Calculated properties

## Mg2RhAl3 [R-3m]
PBEsol results
density of states N(E) averaged over approximately EF ± 0.2 eV: 0.331 states/eV per atom
Voigt–Reuss–Hill shear modulus: 61.44 GPa
Hill-averaged Young's modulus: 152.3 GPa
C11: 163.9 GPa
C12: 54.97 GPa
C13: 55.70 GPa

## ordered Cs0.4Na0.2Li0.4Br [P1], chemically ordered, P1
PET-OMat-S (machine-learned potential) results
B0: 12 GPa

## Xe [Fm-3m], at 4 GPa
DSH results
calculated direct gap Eg,dir: 9.330 eV
expt.: Xe (fcc, Fm-3m) at ambient pressure: band gap = 9.3 eV

## Li8Cu [I4/mmm]
AM05 results
formation energy: 0.1 eV atom⁻¹

## ZrGeO4 [P4/nbm], +2% isotropic strain within the (001) plane
DSH results
calculated direct gap Eg,dir: 6.189 eV

## SnC [R3m]
r2SCAN results
lattice parameter a: 3.570 angstrom
cell length c: 70.00 angstrom
density: 6.742 g/cm3
average nearest-neighbor distance: 2.186 angstrom
shortest interatomic distance involving Sn: 2.185 angstrom

## CO2 [R-3c], pressure: 0.5 GPa
r2SCAN+D3(BJ) results
CBM effective mass: 0.70 m0

## CaNi2Sb2O4Se2 [I4/mmm], -1.2% uniaxial strain along [110]
r2SCAN+rVV10 results
density of states N(E) averaged over approximately EF ± 0.4 eV: 0.467 states/eV per atom
strain energy per atom: 1.457 meV per atom
stress along the uniaxial loading direction (positive for tension): -2.121 GPa

## Bi3S4 [R-3m]
vdW-DF-cx results
density of states N(E) averaged over approximately EF ± 0.2 eV: 0.336 states/eV per atom

## InGa2P2Sb [Imm2], +1% isotropic strain within the (010) plane
r2SCAN results
average volume per atom: 25 Å³/atom

## Rb2SrSn2S4 [C2/m], +2% isotropic strain within the (001) plane
GW (G0W0@HSE06) results
calculated Eg: 2.0 eV

## ordered Ba0.5Ca0.5Al2Se2Te2 [C222], +1.5% [010] uniaxial strain, lateral dimensions fixed
HSE06 results
calculated direct gap Eg,dir: 3.306 eV

## Al2In4SbPAs4 [Cm]
HSE06 results
calculated Eg: 1.0 eV

## Cr5Ge3C [P6_3/mcm], [0001] axis strained uniaxially by -3.6%
r2SCAN results
calculated Eg: 0.0 eV

## FeAu9Cu2 [P4/mmm], keeping the FePt9Cu2 lattice
r2SCAN results
density of states N(E) averaged over approximately EF ± 0.4 eV: 0.367 states/eV per atom
spin polarization P close to the Fermi level: -39.93 %
maximum spin magnetic moment on a single atom: 3.071 μ_B

## CrGaB2O6 [R-3], [0001] axis strained uniaxially by +2.25%
PBEsol+SOC results
maximum spin magnetic moment on a single atom: 2.810 μ_B
largest magnitude of the atomic orbital moment μL: 0.031 μ_B